DFT results

| formula | symmetry | system | functional | remark | result | measured |
|---|---|---|---|---|---|---|
| kaolinite (H₄Al₂Si₂O₉) | - | 2D sheet, thickness of 2 layers | TASK | doubtful: the cell, or its vacuum, may be too small for this result | calculated minimum direct band gap 3.259 eV | - |
| MgTe | F-43m | - | DFT (r2SCAN) | - | lattice parameter along the a axis 6.465 Å | a = 6.42 Å (zincblende) |
| A15 V3Au | Pm-3n | In substituting for Au, 1 in 8 | SevenNet-l3i5 (machine-learned potential) | - | energy of substitution 0.72 eV | - |
| cubic PdSbF₆ | Fm3̄m | Pb_Sb, 1 of 4 replaced | MS-B86bl | - | D(E) averaged from about 0.4 eV below to about 0.4 eV above EF 0.259 states/eV per atom | - |
| In2SeS | Pmn21 | (110) surface, 3.8 Å film | HSE12 | - | VBM depth below vacuum 6.16 eV | - |
| orthorhombic SnHfGe₂O₈ | Imm2 | Hf_Ge⁰ (site 1 of 2), vs. pure elements, 36 atoms/cell | MS-PBEl | doubtful: it includes the strain energy of another functional's geometry | E_f -5.51 eV | - |
| tetragonal Rh₂Ti₂La(100) surface | I4/mmm | slab thickness = 6.4 Å | DFT (PBEsol) | - | γ_surf 1.79 J/m^2 | - |
| Hf3Zr2S8Te2 | - | Nb substituting for Zr (next to 6 S) in a sheet, 1 in 4 | DFT (PBEsol) | - | work function 5.14 eV | - |
| monoclinic GaV₅Ge₂ | C2/c | Va_V⁰ (6-fold site), 32-atom simulation cell | DFT (r2SCAN) | - | average displacement of first-nearest-neighbor atoms away from the defect site -0.098 Å; largest displacement magnitude among host-lattice atoms 0.162 Å | - |
| rock-salt lead monotelluride | - | lead-site vanadium, 1 of 16 replaced | TM | - | net spin magnetization integrated over the cell 2.999 Bohr magnetons; maximum local spin moment 2.597 Bohr magnetons | - |
| orthorhombic MgBaO₂(001) surface | Pnma | slab thickness = 12.0 Å | sX-LDA | - | electron affinity 1.91 eV | - |
| AlGd | - | (110) thin film, film thickness ~8 Å | DFT (r2SCAN) | - | work function 3.58 eV | - |